[r²SCAN] orthorhombic iron disilicide (FeSi2) [Cmce, #64], (201) surface, spin polarization neglected: surface energy σ = 2.34 J/m^2
[r2SCAN+rVV10] orthorhombic PrSn2 [Cmmm, #65], (110) surface: surface energy σ = 0.96 J/m^2
[r²SCAN] WC-type zirconium monotelluride, (21-31) surface: surface energy σ = 0.95 J/m^2
[r²SCAN] Cd2MnTe3 [P3m1], (11-20) surface: surface energy σ = 0.30 J/m^2
[r2SCAN+rVV10] rhombohedral BiSbTe3 [R3m, #160], (0001) surface: surface energy σ = 0.16 J/m^2
[r²SCAN] monoclinic SbSc6Se5 [C2/m, #12], (10-1) surface: surface energy σ = 0.45 J/m^2
[r²SCAN] orthorhombic SnSr2 [Pnma, #62], (111) surface: surface energy σ = 0.60 J/m^2
[r²SCAN] CaNi3 [R-3m], (0001) surface: surface energy σ = 1.22 J/m^2
[r²SCAN] cubic CrIr3 [Pm-3m, #221], (211) surface: surface energy σ = 3.07 J/m^2
[r²SCAN] C3Si2Ti5 MAX phase, (10-11) surface: surface energy σ = 2.33 J/m^2
[r²SCAN] orthorhombic GeNi2P [Pbcm, #57], (211) surface, spin polarization neglected: surface energy σ = 1.25 J/m^2
[r²SCAN] rhombohedral Fe6Ge4Li [R-3m, #166], (0001) surface: surface energy σ = 1.36 J/m^2